DFT results

[r²SCAN] AlPdRuSc [P4mm, #99]: absorption of a small sphere in water (400 to 700 nm) = 17 μm²/μm³, absorption of a small sphere in water (700 to 1350 nm) = 4.9 μm²/μm³
[r2SCAN+rVV10] NbSe5W [P21/m, #11]: formation energy = -0.66 eV/atom
[r²SCAN] Ca2Ir2La3 [C2/m, #12]: states at the Fermi level = 0.74 per eV per atom
[r2SCAN+rVV10] barberiite (BF4H4N): mean Bader basin volume (N) = 14.0 Å³, mean Bader basin volume (H) = 2.4 Å³, mean Bader basin volume (B) = 1.0 Å³, mean Bader basin volume (F) = 14.9 Å³
[r²SCAN] Ba2F2MnS3 [Pnma, #62]: other spins edge below the valence band top = 0.94 eV, other spins edge above the conduction band bottom = 1.03 eV
[r²SCAN] Ca3Y5 [P4/mmm, #123]: permittivity at 633 nm (ε1) = -6.1, permittivity at 633 nm (ε2) = 12
[r²SCAN] Ca2MgAuN [P4/mmm]: interband ε2 (3 eV) = 7.1, interband ε2 (5 eV) = 3.9
[r2SCAN+rVV10] C8H13Cl2N5O4Zn [P-1, #2]: volume = 9.9 Å³/atom